Simulation summary

compound, space group, theory, result
Al4Ga3W2, "C2/m, no. 12", r2SCAN, enthalpy of formation -0.1 eV atom⁻¹
Pu2BrCl5, Pm, r2SCAN+U, average Pu Bader charge 2.08 e; average Br Bader charge -0.63 e; average Cl Bader charge -0.70 e
Ni3Co, "P6_3/mmc, no. 194", r2SCAN, absorptive part ε2 of the interband dielectric function averaged from 800 to 2500 nm 37
C19H12O2S2, C2/c, r2SCAN+rVV10, C 2p orbital occupancy per atom 2.8; centroid of the occupied C 2p PDOS (E_VBM = 0) -4.99 eV; H 1s orbital occupancy per atom 0.7; centroid of the occupied H 1s PDOS (E_VBM = 0) -5.87 eV; O 2p orbital occupancy per atom 4.6; centroid of the occupied O 2p PDOS (E_VBM = 0) -2.90 eV
Mg2Ag2TeO6, "C2/m, no. 12", r2SCAN, O 2p orbital occupancy per atom 5.2; centroid of the occupied O 2p PDOS (E_VBM = 0) -3.53 eV
IrRuSr2O6, "R-3, no. 148", HSE06, computed Eg 0.7 eV
Rb2MnV2O7, P42/mnm, r2SCAN+U, single-crystal elastic constant C11 61.7 GPa; single-crystal elastic constant C12 37.0 GPa; single-crystal elastic constant C13 22.8 GPa; single-crystal elastic constant C33 52.2 GPa; single-crystal elastic constant C44 15.0 GPa; single-crystal elastic constant C66 21.1 GPa
In4ZnPd5, "P4/mmm, no. 123", r2SCAN, enthalpy of formation -0.6 eV atom⁻¹